Computed values

Calculations on Mn8TaHf3 (P1) with r2SCAN yield a largest sphere-integrated spin magnetisation of 3.07 μ_B.

With r2SCAN+U, we obtain for BaCu2P2O8 (P-1) a largest sphere-integrated spin magnetisation of 0.74 μ_B.

Calculations on NiTeO2 (P1) with r2SCAN+U yield a largest sphere-integrated spin magnetisation of 1.60 μ_B.

With r2SCAN, we obtain for PdFe4Ti5 (P4/mmm) a largest sphere-integrated spin magnetisation of 1.80 μ_B.

Calculations on MnCo3O8 (P6_3mc) with r2SCAN+U yield a largest sphere-integrated spin magnetisation of 2.63 μ_B, an average spin splitting in the highest 1 eV of occupied states of 0.012 eV, a splitting between spin-up and spin-down bands averaged over the bottom 1 eV of empty states of 0.011 eV and an energy of the lowest competing magnetic order relative to the lowest altermagnetic order of 2.1 meV per magnetic atom.

With r2SCAN+U+rVV10, we obtain for Mn2KCs3Br8 (P-3m1) a largest sphere-integrated spin magnetisation of 4.37 μ_B.

Calculations on HfCrAgS4 (P2) with r2SCAN yield a largest sphere-integrated spin magnetisation of 2.75 μ_B.

With r2SCAN+U+rVV10, we obtain for manganese tetrafluoride (P2_1/c) a largest sphere-integrated spin magnetisation of 2.35 μ_B and an energy of the lowest competing magnetic order relative to the lowest altermagnetic order of -0.2 meV per magnetic atom.

Calculations on tulameenite (CuPt2Fe) with r2SCAN yield a largest sphere-integrated spin magnetisation of 3.50 μ_B.

With r2SCAN, we obtain for In4Ti2Mg (I4/mmm) a largest sphere-integrated spin magnetisation of 0.70 μ_B.

Calculations on IrPtCaO6 (P-31c) with r2SCAN yield a largest sphere-integrated spin magnetisation of 1.01 μ_B.

With r2SCAN+U, we obtain for K4CaNp3O12 (Im-3m) a largest sphere-integrated spin magnetisation of 0.98 μ_B.

Calculations on YbCsS2 (R-3m) with r2SCAN+rVV10 yield a largest sphere-integrated spin magnetisation of 0.77 μ_B.

With r2SCAN+U, we obtain for SnCoBiO5 (C2/c) a largest sphere-integrated spin magnetisation of 2.83 μ_B.

With r2SCAN, we obtain for Ca5Y (Cm) a largest sphere-integrated spin magnetisation of 0.37 μ_B.

Calculations on SnAl2V6 (C2/m) with r2SCAN yield a largest sphere-integrated spin magnetisation of 1.17 μ_B.

Calculations on AlCrV3 (C2/m) with r2SCAN yield a largest sphere-integrated spin magnetisation of 2.06 μ_B.

Calculations on RhMn2S4 (C2/m) with r2SCAN yield a largest sphere-integrated spin magnetisation of 3.76 μ_B.

Calculations on VFeAsO6 (P4_2nm) with r2SCAN+U yield a largest sphere-integrated spin magnetisation of 3.97 μ_B and an energy of the lowest competing magnetic order relative to the lowest altermagnetic order of -12 meV per magnetic atom.

Calculations on Tl2CdCoF6 (P2/m) with r2SCAN+U yield a largest sphere-integrated spin magnetisation of 2.63 μ_B.

Calculations on Ru2FeZr3 (P4/mmm) with r2SCAN yield a largest sphere-integrated spin magnetisation of 1.49 μ_B.

Calculations on Nb4Mn2In5 (P2/m) with r2SCAN yield a largest sphere-integrated spin magnetisation of 1.83 μ_B.

When NiSO4 (Cmcm) is measured, the ordered moment is 2.1 μB (CrVO4 type, for Ni, neutron diffraction). Calculations on nickel sulphate (Cmcm) with r2SCAN+U yield a largest sphere-integrated spin magnetisation of 1.73 μ_B and an energy of the lowest competing magnetic order relative to the lowest altermagnetic order of -2.4 meV per magnetic atom.

Calculations on PuInK2O6 (Fm-3m) with r2SCAN+U yield a largest sphere-integrated spin magnetisation of 1.25 μ_B.

With r2SCAN, we obtain for In4MnLa (Pmma) a largest sphere-integrated spin magnetisation of 3.59 μ_B.

With r2SCAN+U, we obtain for AgCuF3 (C2/m) a largest sphere-integrated spin magnetisation of 0.78 μ_B.

With r2SCAN+U, we obtain for NpSrBa2O6 (P2_1/c) a largest sphere-integrated spin magnetisation of 1.06 μ_B and an energy of the lowest competing magnetic order relative to the lowest altermagnetic order of -0.5 meV per magnetic atom.

Calculations on FeCa3N3 (P6_3/m) with r2SCAN yield a largest sphere-integrated spin magnetisation of 1.90 μ_B.

Calculations on Fe2Ca3O5Cl2 (I4/mmm) with r2SCAN+U+rVV10 yield a largest sphere-integrated spin magnetisation of 3.76 μ_B.

Calculations on Fe4Rb2O7 (P-31m) with r2SCAN+U yield a largest sphere-integrated spin magnetisation of 3.99 μ_B.

Calculations on PtFeSrO6 (P312) with r2SCAN yield a largest sphere-integrated spin magnetisation of 2.14 μ_B.

Calculations on CrPd6Cu2 (C2/m) with r2SCAN yield a largest sphere-integrated spin magnetisation of 3.14 μ_B.